lithium niobate-type TiFeO<sub>3</sub>, Mg substituting for Fe, site fraction 1/8 by DFT (PBE) → net spin magnetisation per cell 4 μB, maximum spin magnetic moment on a single atom 3.319 μB
Sc<sub>2</sub>AlN<sub>3</sub> (space group No. 11), neutral missing Sc atom (site 1 of 2), 24-atom simulation cell by r2SCAN meta-GGA (remark: doubtful: the moment doesn't fit the electron count, so bands are partly filled on this k-mesh) → net spin magnetisation per cell 1.66 μB, maximum spin magnetic moment on a single atom 0.258 μB
rocksalt BaS, La substituting for Ba, doped with 25% lanthanum by r2SCAN meta-GGA (remark: doubtful) → net spin magnetisation per cell 0.249 μB, maximum spin magnetic moment on a single atom 0.079 μB
H4MnO2Cl2 (space group C2/m), Se substituting for Cl, 1 in 8 by PBEsol+U (remark: not the ground state) → net spin magnetisation per cell 19 μB, maximum spin magnetic moment on a single atom 4.662 μB
Ga<sub>2</sub>Al<sub>2</sub>P<sub>3</sub>As (space group No. 160), neutral missing Al atom (next to 3 As and 1 P), 32-atom simulation cell by DFT (PBEsol) (remark: doubtful) → net spin magnetisation per cell 0.248 μB, maximum spin magnetic moment on a single atom 0.062 μB
TiNbCo<sub>4</sub> (space group No. 216), Hf substituting for Nb, site fraction 1/4 by DFT (PBEsol) (remark: doubtful) → net spin magnetisation per cell 4.447 μB, maximum spin magnetic moment on a single atom 0.313 μB
Li<sub>12</sub>WMoN<sub>8</sub> (space group No. 115), neutral missing Li atom (site 1 of 4), 44-atom simulation cell by DFT (PBEsol) → net spin magnetisation per cell 0.924 μB, maximum spin magnetic moment on a single atom 0.100 μB
ZrSiC2 (space group P63mc), neutral C vacancy (4-fold site), 32-atom cell by WC (remark: doubtful) → net spin magnetisation per cell 0.478 μB, maximum spin magnetic moment on a single atom 0.110 μB
Ba2ZrTiO6 (space group Fm-3m), neutral Ti vacancy, 40-atom cell by revPBE (remark: doubtful: the moment doesn't fit the electron count, so bands are partly filled on this k-mesh) → net spin magnetisation per cell 3.333 μB, maximum spin magnetic moment on a single atom 0.429 μB
CaFeSi<sub>2</sub>O<sub>6</sub> (space group No. 15), N substituting for O (site 1 of 3), doped with 8.33% nitrogen by PBE+U → net spin magnetisation per cell 9 μB, maximum spin magnetic moment on a single atom 3.951 μB
GaAl4N5 (space group R3m), O substituting for N (site 2 of 5), 20% O by DFT (PBEsol) (remark: doubtful) → net spin magnetisation per cell 0.067 μB, maximum spin magnetic moment on a single atom 0.004 μB
wurtzite ZnS (space group P63mc), Fe substituting for Zn, 25% Fe by PBE+U → net spin magnetisation per cell 4 μB, maximum spin magnetic moment on a single atom 3.462 μB